Relaxed structures from a DFT study of Au on Ga's site at the As core of the Frank partial of vacancy type in GaAs (F-43m)

They can include metastable forms and reference structures, such as a clean host or a free molecule. Learned potentials proposed many of the starting structures, and made any amorphous part.

The defect in the dipole's cell (As308AuGa307, charge +2), relaxed in r2SCAN:
616
Lattice="21.3215 -21.2769 -1.8854 20.0624 21.2769 1.9412 0 0 16.0337" pbc="T T T"
Ga 26.295 -11.053 0.032
As 26.293 -8.594 0.034
Ga 28.536 -7.625 0.007
As 33.1 -7.407 0.023
Ga 35.303 -6.227 0.044
As 28.523 -5.212 0.022
Ga 24.009 -4.543 0.043
As 7.897 -4.189 0.044
Ga 30.559 -3.876 0.033
Ga 10.262 -3.67 -0.022
As 35.292 -3.713 0.048
Ga 3.346 -2.972 0.034
As 24.097 -2.109 0.041
Ga 29.538 -1.696 0.038
Ga 26.361 -1.226 0.021
As 3.482 -0.489 0.045
As 19.105 -18.336 0.095
Ga 21.49 -17.577 0.099
As 21.58 -15.114 0.075
Ga 23.935 -14.34 0.061
Ga 16.945 -14.093 0.081
As 23.974 -11.877 0.052
As 17.001 -11.626 0.076
Ga 19.346 -10.941 0.07
Ga 12.433 -10.406 0.083
As 19.377 -8.49 0.068
As 12.447 -7.949 0.097
Ga 21.7 -7.75 0.056
Ga 14.811 -7.383 0.07
Ga 7.861 -6.658 0.05
As 21.707 -5.304 0.057
As 14.841 -4.944 0.077
Ga 17.19 -4.327 0.076
Ga 37.649 -2.836 0.056
As 17.245 -1.904 0.098
Ga 19.563 -1.166 0.074
Ga 12.621 -0.724 0.107
As 37.712 -0.344 0.052
Ga 10.92 3.394 0.438
As 12.663 1.63 0.917
Au 9.242 7.598 1.839
As 7.314 6.012 1.937
As 14.077 7.707 1.859
Ga 16.339 8.608 1.948
As 9.684 10.042 1.861
As 16.318 11.046 1.938
Ga 11.762 11.406 1.884
Ga 27.447 -14.344 2.003
As 27.505 -11.828 2.016
Ga 29.722 -10.656 1.969
As 29.776 -8.175 2.015
Ga 25.151 -7.77 2.039
Ga 31.9 -6.774 2.031
As 25.152 -5.319 2.042
Ga 27.411 -4.393 2.023
As 31.894 -4.265 2.036
As 4.489 -3.85 2.042
Ga 34.063 -2.92 2.046
As 27.724 -1.961 2.027
As 34.067 -0.298 2.042
Ga 4.772 0.276 2.036
Ga 31.872 0.996 2.032
As 22.986 1.18 2.048
Ga 25.297 1.952 2.033
As 4.936 2.763 2.018
Ga 7.328 3.503 2.044
As 32.157 3.478 2.023
Ga 34.542 4.036 2.026
As 25.303 4.359 2.022
As 18.536 4.539 2.046
Ga 27.649 4.926 2.02
Ga 20.833 5.312 2.025
As 34.653 6.522 2.016
As 27.73 7.358 2.005
As 20.857 7.748 1.99
Ga 30.108 7.862 2.01
Ga 23.173 8.48 1.996
As 30.129 10.319 2.003
As 23.195 10.922 1.981
Ga 25.534 11.597 1.99
Ga 18.627 11.877 1.957
As 25.56 14.043 1.982
As 18.643 14.33 1.952
Ga 20.982 15.105 1.966
As 21.04 17.563 1.962
As 22.672 -18.41 2.11
Ga 17.937 -17.482 2.099
As 25.098 -15.159 2.072
As 18.061 -15.003 2.085
Ga 20.421 -14.271 2.082
As 20.48 -11.807 2.072
As 13.55 -11.333 2.077
Ga 22.816 -11.044 2.058
Ga 15.9 -10.708 2.081
As 22.841 -8.585 2.056
As 15.921 -8.253 2.086
As 8.96 -7.572 2.063
Ga 18.269 -7.615 2.075
Ga 11.309 -6.974 2.074
As 18.292 -5.176 2.082
As 11.317 -4.486 2.085
Ga 20.608 -4.449 2.066
Ga 13.72 -4.115 2.086
Ga 6.874 -3.204 2.058
As 20.684 -2.011 2.069
As 13.696 -1.702 2.106
Ga 22.994 -1.247 2.051
Ga 16.085 -1.073 2.083
As 7.131 -0.702 2.067
Ga 38.949 0.462 2.056
As 16.246 1.325 2.096
Ga 18.526 2.111 2.062
Ga 13.964 5.33 2.149
As 11.52 4.836 2.545
As 12.699 1.588 3.401
As 10.816 6.985 3.658
Ga 12.92 8.339 3.858
As 12.919 10.759 3.918
Ga 15.162 11.802 3.948
As 15.162 14.273 3.94
As 17.506 17.608 3.95
Ga 26.293 -11.055 4.021
As 26.291 -8.593 4.038
Ga 28.52 -7.592 4.015
As 33.08 -7.447 4.036
As 28.508 -5.191 4.027
Ga 30.556 -3.874 4.035
As 35.284 -3.722 4.048
Ga 3.344 -2.973 4.041
Ga 29.539 -1.694 4.018
Ga 26.365 -1.231 4.046
As 3.482 -0.491 4.022
Ga 1.15 0.395 4.006
As 30.533 0.5 4.041
Ga 35.36 0.524 4.039
As 26.397 1.149 4.047
Ga 15.046 2.152 4.022
As 35.618 3.053 4.035
Ga 3.736 3.642 4.003
As 28.737 4.117 4.044
As 21.915 4.455 4.036
Ga 31.125 4.48 4.04
Ga 24.226 5.191 4.042
Ga 17.435 5.371 4.046
As 31.215 6.937 4.02
Ga 33.578 7.483 4.024
As 24.281 7.62 3.999
As 17.442 7.798 3.969
Ga 26.621 8.273 3.988
Ga 19.746 8.597 3.99
As 26.648 10.707 3.989
As 19.756 11.041 3.97
Ga 29.022 11.244 4.004
Ga 22.085 11.796 3.982
As 22.119 14.25 3.974
Ga 24.471 14.956 3.988
Ga 17.48 15.142 3.956
Ga 19.873 18.402 3.962
As 19.965 20.878 3.955
As 19.106 -18.337 4.107
Ga 21.491 -17.578 4.114
As 21.575 -15.115 4.091
Ga 23.926 -14.341 4.079
Ga 16.945 -14.098 4.088
As 23.972 -11.877 4.059
As 17.002 -11.63 4.083
Ga 19.348 -10.943 4.078
Ga 12.441 -10.391 4.066
As 19.38 -8.491 4.077
As 12.451 -7.934 4.055
Ga 21.704 -7.752 4.064
Ga 14.811 -7.356 4.096
Ga 7.862 -6.647 4.07
Ga 35.284 -6.243 4.052
As 21.711 -5.305 4.067
As 14.831 -4.909 4.115
Ga 24.014 -4.547 4.051
Ga 17.185 -4.312 4.086
As 7.898 -4.175 4.083
Ga 37.643 -2.84 4.064
As 24.1 -2.112 4.056
As 17.233 -1.888 4.079
Ga 19.554 -1.157 4.062
Ga 12.672 -0.75 4.14
As 37.709 -0.345 4.058
As 19.547 1.274 4.096
Ga 21.856 2.023 4.051
As 8.526 2.596 4.079
As 15.16 4.54 4.085
Ga 10.261 -3.646 4.189
Ga 8.231 0.093 4.171
Ga 10.962 3.199 4.292
As 10.336 -1.217 4.829
Ga 28.612 1.828 4.801
Ga 9.504 7.366 5.784
As 9.601 9.905 5.831
Ga 29.701 -10.638 5.948
As 7.328 6.147 5.9
As 13.979 7.531 5.906
Ga 11.696 11.34 5.917
Ga 27.478 -14.302 6.048
As 27.489 -11.799 6.032
As 29.775 -8.168 5.999
Ga 25.155 -7.771 6.047
Ga 31.893 -6.758 6.03
Ga 27.413 -4.387 6.04
As 31.89 -4.251 6.042
As 27.745 -1.958 6.043
Ga 4.653 0.334 6.042
Ga 31.932 0.875 6.042
Ga 25.219 1.91 6.041
As 4.937 2.818 6.012
As 32.155 3.414 6.032
Ga 7.346 3.606 6.04
Ga 34.528 4.026 6.038
As 25.343 4.339 6.029
Ga 27.674 5.061 6.026
Ga 20.814 5.301 6.039
As 34.652 6.514 6.03
As 27.718 7.457 6.012
As 20.866 7.741 5.988
Ga 30.114 7.882 6.017
Ga 16.255 8.531 5.959
Ga 23.181 8.484 5.999
As 30.138 10.336 6.012
As 23.197 10.924 5.988
As 16.294 10.991 5.957
Ga 25.542 11.582 5.998
Ga 18.607 11.851 5.972
As 25.566 14.035 5.995
As 18.632 14.311 5.963
Ga 20.974 15.095 5.975
As 21.037 17.556 5.968
As 22.689 -18.401 6.124
Ga 17.937 -17.481 6.108
As 25.129 -15.144 6.081
As 18.06 -15.001 6.096
Ga 20.418 -14.269 6.093
As 20.482 -11.806 6.081
As 13.541 -11.311 6.083
Ga 22.819 -11.041 6.066
Ga 15.899 -10.715 6.087
As 22.844 -8.583 6.066
As 15.922 -8.265 6.089
As 8.979 -7.575 6.071
Ga 18.267 -7.615 6.082
Ga 11.361 -7.088 6.085
As 25.156 -5.319 6.053
As 18.286 -5.177 6.088
As 11.406 -4.655 6.096
Ga 20.603 -4.452 6.072
Ga 13.729 -3.971 6.114
As 4.466 -3.854 6.052
Ga 6.828 -3.175 6.079
Ga 34.074 -2.933 6.052
As 20.652 -2.016 6.075
Ga 22.969 -1.258 6.059
Ga 16.186 -1.008 6.096
As 6.91 -0.642 6.105
As 34.127 -0.327 6.051
Ga 38.956 0.46 6.065
As 22.936 1.169 6.053
As 16.027 1.397 6.145
Ga 18.374 2.127 6.083
As 18.507 4.55 6.067
Ga 13.9 5.083 6.09
As 13.828 -1.506 6.162
As 12.113 3.415 6.415
Ga 28.611 1.831 7.274
As 10.371 -1.172 7.359
As 10.712 6.871 7.802
Ga 12.832 8.233 7.903
As 12.883 10.687 7.924
Ga 15.124 11.778 7.948
As 15.147 14.259 7.946
Ga 26.288 -11.043 8.047
Ga 28.536 -7.611 8.023
As 33.073 -7.432 8.037
As 28.516 -5.206 8.039
Ga 30.557 -3.874 8.049
Ga 10.275 -3.611 7.997
Ga 26.367 -1.231 8.042
Ga 8.321 0.204 7.979
Ga 1.157 0.403 8.044
As 30.53 0.502 8.041
As 26.398 1.15 8.035
As 35.619 3.051 8.043
Ga 3.761 3.658 8.018
As 28.736 4.124 8.013
As 21.919 4.455 8.041
Ga 31.126 4.481 8.02
Ga 24.228 5.192 8.015
As 31.216 6.939 8.021
Ga 33.575 7.498 8.028
As 24.281 7.621 8.007
As 17.455 7.796 7.962
Ga 26.621 8.273 8.031
Ga 19.756 8.596 7.978
As 26.648 10.706 8.013
As 19.762 11.04 7.977
Ga 29.02 11.245 8.015
Ga 22.088 11.796 7.989
As 22.117 14.249 7.982
Ga 24.466 14.954 7.993
Ga 17.471 15.138 7.962
As 17.505 17.608 7.957
Ga 19.878 18.407 7.971
As 19.989 20.884 7.967
As 19.109 -18.334 8.115
Ga 21.495 -17.573 8.121
As 21.584 -15.111 8.097
Ga 23.939 -14.334 8.086
Ga 16.946 -14.092 8.099
As 23.971 -11.873 8.071
As 17.005 -11.625 8.092
Ga 19.351 -10.94 8.086
Ga 12.435 -10.4 8.099
As 26.295 -8.586 8.052
As 19.382 -8.488 8.085
As 12.448 -7.941 8.113
Ga 21.706 -7.75 8.073
Ga 14.809 -7.361 8.086
Ga 7.872 -6.64 8.068
Ga 35.28 -6.241 8.061
As 21.712 -5.303 8.075
As 14.833 -4.917 8.094
Ga 24.017 -4.547 8.06
Ga 17.184 -4.307 8.092
As 7.915 -4.167 8.061
As 35.282 -3.72 8.063
Ga 3.354 -2.953 8.056
Ga 37.642 -2.84 8.072
As 24.101 -2.112 8.059
As 17.227 -1.884 8.117
Ga 29.541 -1.696 8.053
Ga 19.549 -1.159 8.091
As 3.495 -0.468 8.074
Ga 12.666 -0.528 8.147
As 37.709 -0.346 8.07
Ga 35.36 0.523 8.064
As 19.551 1.273 8.057
Ga 21.856 2.022 8.057
As 8.571 2.828 8.061
Ga 10.686 4.361 8.148
As 15.119 4.546 8.128
Ga 17.4 5.37 8.077
Ga 14.921 2.149 8.26
As 12.548 1.824 8.95
Ga 9.456 7.611 9.739
As 7.364 6.203 9.95
As 14.117 7.691 9.898
As 9.531 10.058 9.87
Ga 11.687 11.364 9.911
Ga 29.681 -10.618 10.017
As 29.773 -8.158 10.04
Ga 31.899 -6.763 10.047
Ga 31.872 0.996 10.049
Ga 25.295 1.952 10.048
As 4.973 2.825 10.04
As 32.158 3.477 10.04
Ga 7.368 3.636 10.044
Ga 34.542 4.036 10.043
As 25.302 4.359 10.039
Ga 27.649 4.927 10.037
Ga 20.827 5.313 10.044
As 34.654 6.522 10.034
As 27.731 7.36 10.021
As 20.864 7.75 9.993
Ga 30.109 7.863 10.027
Ga 23.179 8.484 10.005
Ga 16.365 8.616 9.959
As 30.131 10.321 10.02
As 23.202 10.927 9.996
As 16.324 11.051 9.955
Ga 25.541 11.605 10.006
Ga 18.632 11.883 9.975
As 25.571 14.053 9.999
As 18.647 14.336 9.969
Ga 20.987 15.112 9.984
As 21.047 17.571 9.98
As 22.689 -18.402 10.13
Ga 17.937 -17.482 10.115
As 25.126 -15.146 10.092
As 18.063 -15.002 10.103
Ga 20.423 -14.269 10.1
Ga 27.469 -14.297 10.064
As 20.483 -11.806 10.091
As 27.48 -11.795 10.058
As 13.551 -11.332 10.091
Ga 22.819 -11.042 10.079
Ga 15.9 -10.704 10.094
As 22.845 -8.584 10.077
As 15.921 -8.249 10.095
Ga 25.157 -7.772 10.062
As 8.965 -7.569 10.076
Ga 18.269 -7.61 10.089
Ga 11.312 -6.963 10.087
As 25.157 -5.321 10.066
As 18.29 -5.17 10.094
As 11.322 -4.473 10.094
Ga 20.607 -4.446 10.08
Ga 27.419 -4.406 10.053
As 31.892 -4.259 10.053
Ga 13.719 -4.067 10.103
As 4.508 -3.83 10.057
Ga 6.894 -3.166 10.063
Ga 34.06 -2.918 10.062
As 20.679 -2.008 10.082
As 27.728 -1.97 10.055
As 13.675 -1.654 10.126
Ga 22.991 -1.247 10.066
Ga 16.067 -1.053 10.115
As 7.174 -0.645 10.06
As 34.066 -0.297 10.059
Ga 4.811 0.322 10.051
Ga 38.95 0.464 10.073
As 22.983 1.181 10.06
As 16.232 1.341 10.126
Ga 18.509 2.112 10.084
As 18.53 4.541 10.067
Ga 13.999 5.308 10.139
As 11.568 4.825 10.527
As 12.703 1.592 11.582
As 10.862 6.973 11.597
Ga 12.933 8.333 11.874
As 12.903 10.755 11.919
Ga 28.53 -7.616 12.045
As 33.08 -7.444 12.048
Ga 29.538 -1.698 12.04
As 3.498 -0.47 12.025
Ga 1.159 0.403 12.02
Ga 3.76 3.655 12.031
As 31.215 6.937 12.037
Ga 33.578 7.484 12.04
As 24.279 7.624 12.014
As 17.477 7.805 11.976
Ga 26.62 8.275 12.003
Ga 19.773 8.602 11.996
As 26.651 10.709 12.004
As 19.77 11.049 11.983
Ga 29.024 11.247 12.02
Ga 15.149 11.805 11.953
Ga 22.096 11.805 11.995
As 15.156 14.275 11.952
As 22.131 14.261 11.989
Ga 24.483 14.971 12.004
Ga 17.478 15.147 11.969
As 17.507 17.612 11.965
Ga 19.875 18.409 11.978
As 19.967 20.885 11.973
As 19.108 -18.335 12.122
Ga 21.493 -17.578 12.129
As 21.581 -15.115 12.108
Ga 23.937 -14.341 12.095
Ga 16.943 -14.097 12.103
As 23.969 -11.878 12.087
As 17.001 -11.63 12.097
Ga 26.288 -11.053 12.07
Ga 19.347 -10.942 12.094
Ga 12.441 -10.393 12.08
As 26.292 -8.593 12.072
As 19.379 -8.49 12.091
As 12.45 -7.937 12.065
Ga 21.703 -7.751 12.081
Ga 14.81 -7.359 12.106
Ga 7.861 -6.651 12.08
Ga 35.284 -6.242 12.068
As 21.71 -5.305 12.082
As 28.522 -5.208 12.072
As 14.832 -4.915 12.116
Ga 24.013 -4.545 12.07
Ga 17.184 -4.313 12.101
As 7.896 -4.178 12.085
Ga 30.56 -3.875 12.058
As 35.284 -3.721 12.063
Ga 3.356 -2.956 12.051
Ga 37.643 -2.838 12.08
As 24.098 -2.111 12.072
As 17.232 -1.89 12.095
Ga 19.552 -1.158 12.079
Ga 26.364 -1.234 12.064
As 37.709 -0.344 12.074
As 30.533 0.497 12.058
Ga 35.36 0.524 12.055
As 26.397 1.147 12.061
As 19.554 1.274 12.108
Ga 21.86 2.024 12.066
Ga 15.04 2.143 12.072
As 8.559 2.627 12.086
As 35.618 3.054 12.052
As 28.737 4.116 12.06
As 15.148 4.534 12.117
As 21.914 4.458 12.053
Ga 31.126 4.48 12.056
Ga 24.226 5.194 12.058
Ga 17.428 5.376 12.068
Ga 10.26 -3.662 12.199
Ga 12.667 -0.742 12.197
Ga 8.255 0.106 12.185
Ga 10.979 3.282 12.317
Ga 28.612 1.827 12.817
As 10.332 -1.242 12.852
Ga 9.611 7.353 13.743
As 9.617 9.891 13.823
As 7.393 6.143 13.919
As 14.111 7.657 13.893
Ga 11.696 11.345 13.924
Ga 29.739 -10.736 13.963
As 29.795 -8.222 14.046
Ga 31.9 -6.77 14.048
As 4.972 2.814 14.041
As 32.155 3.413 14.049
As 25.344 4.341 14.044
Ga 27.675 5.061 14.042
As 34.65 6.514 14.046
As 27.715 7.457 14.028
As 20.868 7.744 14.009
Ga 30.111 7.882 14.034
Ga 23.183 8.484 14.017
Ga 16.353 8.599 13.971
As 30.137 10.335 14.027
As 23.198 10.924 14.004
As 16.327 11.04 13.959
Ga 25.542 11.581 14.014
Ga 18.633 11.879 13.982
As 25.566 14.034 14.01
As 18.647 14.333 13.975
Ga 20.987 15.11 13.988
As 21.048 17.57 13.982
As 22.687 -18.409 14.137
Ga 17.935 -17.482 14.123
As 25.136 -15.16 14.096
As 18.059 -15.001 14.111
Ga 27.511 -14.353 14.066
Ga 20.417 -14.27 14.107
As 20.478 -11.806 14.099
As 27.503 -11.839 14.065
As 13.539 -11.312 14.099
Ga 22.813 -11.04 14.088
Ga 15.897 -10.719 14.101
As 22.84 -8.582 14.085
As 15.921 -8.27 14.1
Ga 25.15 -7.766 14.072
As 8.974 -7.581 14.084
Ga 18.266 -7.62 14.097
Ga 11.358 -7.106 14.098
As 25.153 -5.315 14.074
As 18.287 -5.183 14.1
As 11.407 -4.678 14.105
Ga 20.602 -4.455 14.087
Ga 27.412 -4.39 14.064
As 31.894 -4.258 14.064
Ga 13.738 -4.018 14.128
As 4.459 -3.864 14.062
Ga 6.822 -3.2 14.081
Ga 34.079 -2.935 14.07
As 20.655 -2.019 14.088
As 27.742 -1.961 14.063
Ga 22.969 -1.257 14.074
Ga 16.195 -1.03 14.124
As 6.897 -0.675 14.088
As 34.128 -0.328 14.067
Ga 4.653 0.331 14.06
Ga 38.958 0.462 14.079
Ga 31.933 0.875 14.058
As 22.94 1.17 14.068
Ga 25.222 1.912 14.055
Ga 18.406 2.126 14.103
Ga 7.399 3.599 14.052
Ga 34.527 4.026 14.054
As 18.506 4.551 14.086
Ga 14.019 5.259 14.125
Ga 20.816 5.305 14.057
As 13.842 -1.563 14.172
As 16.065 1.379 14.155
As 11.644 4.602 14.464
Ga 28.612 1.829 15.29
As 10.321 -1.239 15.376
As 10.843 6.697 15.697
Ga 12.833 8.23 15.84
As 12.905 10.689 15.916
Ga 8.241 0.093 16.01
As 26.397 1.153 16.05
Ga 3.761 3.641 16.032
As 28.737 4.123 16.03
Ga 31.126 4.481 16.037
Ga 24.231 5.192 16.031
As 31.214 6.939 16.037
Ga 33.573 7.498 16.044
As 24.277 7.621 16.028
As 17.465 7.803 15.993
Ga 26.618 8.27 16.05
Ga 19.764 8.596 16.007
As 26.644 10.702 16.03
As 19.762 11.041 15.992
Ga 29.016 11.24 16.031
Ga 15.14 11.782 15.953
Ga 22.087 11.794 16.006
As 22.114 14.247 15.998
As 15.155 14.264 15.959
Ga 24.462 14.946 16.007
Ga 17.477 15.142 15.976
As 17.509 17.611 15.972
Ga 19.881 18.408 15.984
As 19.991 20.885 15.977
Ga 1.151 0.396 16.058
As 30.532 0.499 16.057
Ga 35.361 0.521 16.08
As 19.568 1.266 16.076
Ga 21.87 2.022 16.075
As 8.542 2.621 16.101
As 35.618 3.051 16.059
As 21.923 4.455 16.056
Ga 17.405 5.375 16.095
Ga 15.015 2.172 16.238
As 15.101 4.564 16.167
